trigonal FOY, S incorporated on the F sublattice; r²SCAN with HSE06 band edges (remark: the host's gap may be too narrow; this method missed its lab check); (+1/−1) CTL above the VBM 2.39 eV; (+1/−1) CTL below the CBM 4.25 eV
(N2)_i in amorphous In–Ga–Zn–O (In:Ga:Zn = 2:3:1), void-adjacent site where it sits as molecular N2 in charge state 0, neither N bonded to a metal, EF at the CBM, relative to N2 gas; HISS (remark: a learned potential made the glass; not checked against measurements; without dispersion; one site in one model); E_f (q = 0) 1.37 eV
amorphous In-Ga-Zn oxide (In:Ga:Zn = 2:1:2), Zn atom (bonded to 4 O at 1.91 to 2.00 Å), defect-free, quenched sample 1; r²SCAN with semicore states (remark: such values missed their lab check; a learned potential made the glass); ⁶⁷Zn NQCC (C_Q) -18.4 MHz
gas-phase reaction e + ZrClI → ZrCl + I⁺ + 2e; ωB97M-V//ωB97X-D3(BJ) (remark: not checked against measurements; includes a large, rough spin-orbit shift; a ground state's spin is unsure); thermochemical threshold at 0 K 14.13 eV